MgP4Te (Pmn2_1, No. 31) was studied in r2SCAN+rVV10, where its magnetic moment equals 0.00 μB/atom. NaCu3HfTiO6 (P6_322, No. 182) was studied in r2SCAN, where its magnetic moment equals 0.00 μB/atom. magnesium cadmium tin phosphide (MgCdSn2P4) (I-4, No. 82) was studied in r2SCAN+rVV10, where its magnetic moment equals 0.00 μB/atom. Within r2SCAN+U, NaCuO2 (Pnnm) is found to have a magnetic moment of 0.00 μB/atom. Within r2SCAN, CaLaSe2 (P4/mmm) is found to have a magnetic moment of 0.00 μB/atom. CoSc3O6 (R-3) was studied in r2SCAN+rVV10, where its magnetic moment equals 0.00 μB/atom. Within r2SCAN+rVV10, ordered MoTe1.25Se0.75 (R3m, No. 160) is found to have a magnetic moment of 0.00 μB/atom. sodium molybdenum oxide (NaMoO2) (P-1, No. 2) was studied in HSE06, where its magnetic moment equals 0.00 μB/atom. intermetallic TiW7 (P4/mmm, No. 123) was studied in r2SCAN, where its magnetic moment equals 0.00 μB/atom. Within r2SCAN+rVV10, barium palladium oxide (BaPdO3) (P6_3/mmc, No. 194) is found to have a magnetic moment of 0.00 μB/atom. Ge5Te6 (R-3m, No. 166) was studied in r2SCAN+rVV10, where its magnetic moment equals 0.00 μB/atom. beryllium diphosphide (BeP2) (I4_1/amd, No. 141) was studied in r2SCAN+rVV10, where its magnetic moment equals 0.00 μB/atom.